Calculated properties

formula, symmetry, system, theory, volume [Å^3/atom]
Y₂LiSi₂ (yttrium lithium silicide), "P4/mbm, No. 127", -, r2SCAN+rVV10, 21.4
Ta₄NiIr₇ intermetallic, "C2/m, No. 12", (001)-plane biaxial strain: +1%, r2SCAN+rVV10+SOC, 15.0